Computed values

| Formula | Space group | Case | Theory | V/N [Å³/atom] |
|---|---|---|---|---|
| GaPd$_{2}$Sn$_{3}$ | Pcca | - | r²SCAN | 20.4 |
| AgCl$_{6}$Rb$_{2}$Tb | P2$_{1}$/c | without spin polarization | r²SCAN+rVV10 | 28.7 |
| CuGa$_{35}$N$_{36}$ | P3m1 | - | r²SCAN | 11.4 |
| hafnium molybdate | P6$_{3}$/m | - | r²SCAN | 20.4 |
| Al$_{8}$FeMo$_{7}$O$_{24}$ | Cm | - | r²SCAN+U | 11.9 |
| Sc2Zr3GeS10 | C2/m | - | r²SCAN | 23.2 |
| Ga$_{15}$GeIr$_{16}$Os$_{16}$Ti$_{16}$ | Fmm2 | - | r²SCAN | 14.2 |
| B$_{35}$CuV$_{24}$ | Amm2 | without spin polarization | r²SCAN | 8.4 |